Calculated properties

F_i at the 1/2⟨110⟩ 60° dislocation in Cu in Fm-3m (Burgers vector b = 1/2⟨110⟩, ξ = ⟨110⟩, glide on (111), linear defect density of 1 per 7.6 Å) was studied in DFT-PBEsol (remark: the same calculation in r2SCAN missed its lab check), where its defect–dislocation binding energy, positive for attraction equals 1.13 eV. Within hybrid DFT (HSE06), a Cu interstitial defect in C-type Sc2O3 (remark: a lower state may be missing; less sure for a partly filled d or f shell; the host's gap may be too narrow; this method missed its lab check) is found to have a (+3/+2) triple donor level above the valence band of 0.54 eV, a (+3/+2) triple donor level below the conduction band of 5.17 eV, a (+2/+1) double donor level above the valence band of 1.90 eV and a (+2/+1) double donor level below the conduction band of 3.82 eV.